Q: What does DFT (r2SCAN) give for SrPu(PO4)2 in C2/m?
A: The magnetic moment on the plutonium atom is 3.55 μ_B.

Q: What does DFT (r2SCAN) give for MnCo in Imma?
A: The worst-axis resistivity scaling figure of merit ρ0 × λ is 14.2 ×10⁻¹⁶ Ω m² and the spin polarization of the current is 66 %.

Task: estimate the hybrid DFT (HSE06) result for Sr2HgSbAs in Cmc21.
Answer: calculated smallest direct band-gap energy Eg,dir 0.46 eV, calculated band gap with SOC 0.34 eV and calculated smallest same-k valence-to-conduction gap with SOC 0.34 eV

Q: What does DFT (r2SCAN) give for TiTaCrRh in P4mm?
A: The ωp is 2.72 eV, the root-mean-square Fermi velocity is 3.44 ×10⁵ m/s, the ρ·λ is 25.5 ×10⁻¹⁶ Ω m², the smallest principal plasma frequency is 2.22 eV, the maximum plasma frequency is 2.93 eV and the resistivity × MFP along the best axis is 21.9 ×10⁻¹⁶ Ω m².